First-principles data

Ta$_4$Ag$_3$Al$_4$C$_2$ (R3m, #160) by DFT (r2SCAN) => compression modulus 153 GPa
Pd$_5$Sn (Cmmm, #65) by DFT (r2SCAN) => compression modulus 172 GPa
RbF·H2O (Pmma) by DFT (r2SCAN) => compression modulus 25 GPa
ZnBe$_4$Te$_5$ (R3m, #160) by DFT (r2SCAN) => compression modulus 57 GPa
Mn$_4$NiSb$_4$ (I4/m, #87) by DFT (r2SCAN) => compression modulus 47 GPa
MgB7 (Imma) by DFT (r2SCAN) => compression modulus 190 GPa
Ho$_4$IrAl (F$\bar{4}$3m, #216) by DFT (r2SCAN) => compression modulus 73 GPa
WIr$_7$ (Fm$\bar{3}$m, #225) by DFT (r2SCAN) => compression modulus 377 GPa